Calculated properties

When ordered Ta0.5Nb0.5W4Mo [Cm, No. 8] is calculated with LDA (remark: doubtful: it includes the strain energy of another functional's geometry), the alloy formation enthalpy from the Amm2 parent compounds NbW4Mo and TaW4Mo is 0.132 meV/atom.